With ωB97M-V//r2SCAN+rVV10, we obtain for the reaction Mo(CO)6 → Mo(CO)5* + CO at a full inhibitor layer of butyl(dimethylamino)dimethylsilane (bound by SiMe2(nBu)(NMe2) + H* → SiC6H15* + C2H7N; 2.7 per nm²), less one molecule per cell, on amorphous Al<sub>2</sub>O<sub>3</sub> film surface with an areal OH density of 7.2/nm² (1.11 nm² cell) (remark: not checked against measurements; one patch of a glass that a learned potential made; the reference layer relaxed to a lower form; the slab has a lower form) a saddle-point energy relative to the isolated reactants of 1.08 eV, a barrier height measured from the adsorbed state of 1.59 eV, a reaction energy to the adsorbed products, relative to the separated reactants of 0.00 eV and a ΔE, separated reactants → separated products of 0.17 eV.